First-principles data

At the HSE06 level, Ca at the Al position in corundum (Al$_2$O$_3$) (charge +2, spin 3/2, about C3 symmetry, nucleus: Al with 6 O at 1.80 to 2.13 Å, 2.13 Å from the atom with the most spin, mean of 3 alike) (remark: the ground state is unsure) shows a ²⁷Al C$_Q$ of -6.46 MHz, an EFG asymmetry parameter η of 0.85, a Voronoi spin population of the atom of -0.006 electrons, a l = 0 projected spin population in the atom's PAW sphere of -0.003 electrons, an atomic p spin population ρ$_p$ (PAW sphere) of -0.004 electrons and a d-orbital spin population in the atom's PAW sphere of -0.001 electrons.

At the HSE06 level, Tc at the Al position in AlN (charge +1, spin 1/2, about Cs symmetry, nucleus: Al with 4 N at 1.86 to 1.92 Å, 3.14 Å from the atom with the most spin, mean of 2 alike) shows a ²⁷Al C$_Q$ of 5.33 MHz, an EFG asymmetry parameter η of 0.53, a Voronoi spin population of the atom of 0.004 electrons, a l = 0 projected spin population in the atom's PAW sphere of 0.001 electrons, an atomic p spin population ρ$_p$ (PAW sphere) of 0.002 electrons and a d-orbital spin population in the atom's PAW sphere of 0.001 electrons.

At the r2SCAN on HSE06 geometries level, Al at the B position next to O at the N position in hexagonal BN (at the measured lattice, charge 0, spin 1/2, about Cs symmetry, nucleus: Al with 3 N at 1.78 to 2.26 Å and 1 O at 1.88 Å, part of the defect, 2.34 Å from the atom with the most spin) shows a ²⁷Al C$_Q$ of 17.9 MHz and a Voronoi spin population of the atom of 0.261 electrons.

According to r2SCAN on HSE06 geometries, Al at the Si position next to O on the N site in sinoite (Si$_2$N$_2$O) (charge +1, spin 1/2, about C1 symmetry, nucleus: Al with 2 O at 1.67 to 1.85 Å and 2 N at 1.78 to 1.90 Å, part of the defect, 1.9 Å from the atom with the most spin) has a ²⁷Al C$_Q$ of -13.6 MHz and a Voronoi spin population of the atom of -0.007 electrons.

At the r2SCAN on HSE06 geometries level, Al at the Si position next to N at the O position in HfSiO$_4$ in I4$_1$/amd, No. 141 (charge +3, spin 1/2, about C1 symmetry, nucleus: Al with 4 O at 1.70 to 1.81 Å, part of the defect, 2.91 Å from the atom with the most spin) shows a ²⁷Al C$_Q$ of -13.3 MHz and a Voronoi spin population of the atom of 0.000 electrons.